DFT results

Compound & Symmetry & Theory & Result \\
\hline
monoclinic Ba2CrCl6 & P2_1/c & r2SCAN+U+rVV10 & site moments (Cr) 3.43 μB \\
orthorhombic CsNa2Sb & Pmmn & r2SCAN+rVV10 & quadrupole coupling size (Na) 4.71 MHz; highest NQR line (Na) 2.36 MHz; field gradient Vzz (Sb) 5.65 ×10²¹ V/m²; field gradient's asymmetry (Sb) 0.08; quadrupole coupling size (Sb) 74.2 MHz; highest NQR line (Sb) 22.2 MHz \\
orthorhombic Sm2SnS5 & Pbam & r2SCAN shifted to the HSE06 gap & refractive index at long wavelengths 2.91; electronic permittivity 8.46; refractive index at 589 nm 3.20; birefringence at long wavelengths 0.065; birefringence at 589 nm 0.189; onset of direct absorption at 1 per μm 1.08 eV \\
Ti6NbZn & P4/mmm & r2SCAN & reflectance (450 nm) 48 %; reflectance (550 nm) 52 %; reflectance (633 nm) 57 %; reflectance (650 nm) 58 % \\
monoclinic KLiSiP2 & C2/m & r2SCAN & nearest neighbours (Si–P) 2.23 Å; nearest neighbours (Li–P) 2.38 Å; nearest neighbours (K–P) 3.29 Å \\
orthorhombic Rh6Zn5Si & Immm & HSE06 & theoretical band gap 0.0 eV \\
orthorhombic AcNiSn2 & Cmcm & r2SCAN & volume 25 Å³/atom \\
tetragonal Sr2Ir4InSn3 & P-4m2 & r2SCAN & states at the Fermi level per eV per atom of its element (Sr 4d) 0.32; states at the Fermi level per eV per atom of its element (Ir 5d) 0.42; states at the Fermi level per eV per atom of its element (In 5s) 0.072; states at the Fermi level per eV per atom of its element (In 5p) 0.37; states at the Fermi level per eV per atom of its element (Sn 5s) 0.063; states at the Fermi level per eV per atom of its element (Sn 5p) 0.31 \\
trigonal CoRe2O8 & P-3m1 & r2SCAN+U+rVV10 & hole mass (in the ab plane) 4.2 m_e; hole mass (along c) 9.1 m_e \\
rhombohedral Sr2Pd5Au12 & R-3m & r2SCAN & permittivity at 633 nm (ε1) -3.4; permittivity at 633 nm (ε2) 17 \\
trigonal Rb3NaMn2Cl8 & P-3m1 & r2SCAN+U+rVV10 & hole mass (in the ab plane) 2.7 m_e \\
hexagonal Cu3In & P6_3/mmc & r2SCAN & bulk modulus 124 GPa \\
monoclinic Ta2VS6 & C2/m & r2SCAN+rVV10 & theoretical band gap 0.0 eV \\
rhombohedral Ba2TiNbS6 & R-3m & r2SCAN & distance to the next valence band 0.60 eV \\
SnTa2O6 & C2/c & GW (G₀W₀@r2SCAN) & theoretical band gap 3.8 eV \\
trigonal Cs2CuVCl6 & P-3m1 & r2SCAN+U+rVV10 & nearest neighbours (V–Cl) 2.41 Å; nearest neighbours (Cu–Cl) 2.50 Å; nearest neighbours (Cs–Cl) 3.59 Å \\